Computed values

According to DFT (r2SCAN), Sb4Te2S in R-3m has a total magnetic moment per atom of 0.00 μ_B/atom.